compound, space group, system, method, DOS near EF (about ±0.4 eV) [states/eV per atom], E_strained − E_unstrained [meV per atom], direction-averaged in-plane stress σip (positive for tension) [GPa]
Sn4Ge3Si5, Cm, -1% biaxial strain in the (010) plane, revPBE, 0.059, 2.069, -1.142